Computed values

Ca2Cd3Cu2 (space group No. 12) was studied in DFT-r2SCAN, where its density of states within about 0.2 eV of the Fermi level equals 0.451 states/eV per atom.
FePtPdCu (space group No. 119) was studied in DFT-PBEsol (remark: doubtful), where its magnetocrystalline anisotropy (positive for an easy axis) equals -0.078 meV/atom.
HfMo3N2 (space group No. 99) was studied in rSCAN (remark: doubtful: it includes the strain energy of another functional's geometry), where its formation energy equals -0.82 eV/atom.
Ta2Cr3Cu (space group No. 166) was studied in PET-OMat-S (machine-learned potential), where its shear modulus (Hill average) equals 83.31 GPa, its Young's modulus (Hill average) equals 221.3 GPa, its elastic constant C11 equals 333.9 GPa, its elastic constant C12 equals 190.7 GPa, its elastic constant C13 equals 131.5 GPa and its elastic constant C33 equals 362.6 GPa.
Within DFT-PBEsol, La2Au6Al (space group No. 164) is found to have a calculated band gap of 0.00 eV.
BaAg2AlTe4 (space group I-42m) was studied in DFT-PBEsol, where its formation energy equals -0.57 eV/atom.
LuTaO4 (space group No. 36) (uniaxial strain ∥ [001]: +1%) was studied in DFT-r2SCAN, where its mean electron effective mass equals 1.61 m_e.
Within PBEsol+DMFT, Sr2ZrPdO6 (space group P4/mmm) (P4/mmm order with 67% unlike pairs) is found to have a largest lasting moment of a d shell in the paramagnet of 0.000 μB and a largest instantaneous moment of a d shell of 1.100 μB.
Within rVV10, C24H18N6 (space group No. 2) ((010)-plane biaxial strain: +2.4%) is found to have an energy relative to the unstrained cell of 0.558 meV/atom and a mean in-plane stress, positive in tension of 0.352 GPa.
Within SevenNet-l3i5 (machine-learned potential), Hf2Mn3Fe (space group No. 166) is found to have a bulk modulus of 154 GPa.
Within PBEsol+DMFT, CsCl-type FeSi (uniaxial strain ∥ [001]: -1%) is found to have a largest lasting moment of a d shell in the paramagnet of 0.100 μB, a largest instantaneous moment of a d shell of 1.549 μB and a mass enhancement of the quasiparticles of 1.298.
Within WC, Ta2IrAl3 (space group No. 194) (at a pressure of 4 GPa) is found to have a density of states within about 0.4 eV of the Fermi level of 0.514 states/eV per atom.
MgGeTeO6 (space group No. 149) was studied in MN15, where its calculated smallest direct gap equals 6.889 eV.
Within PBEsol+DMFT, Co2Cu3Au3 (space group No. 10) is found to have a largest lasting moment of a d shell in the paramagnet of 1.511 μB, a largest instantaneous moment of a d shell of 1.823 μB and a mass enhancement of the quasiparticles of 5.030.
Ni7Ge (space group No. 187) was studied in r²SCAN-L, where its calculated band gap equals 0.00 eV.
Within DFT-r2SCAN, Ca2AuO2I (space group R-3m) is found to have a median energy of the optical transitions of 7.024 eV.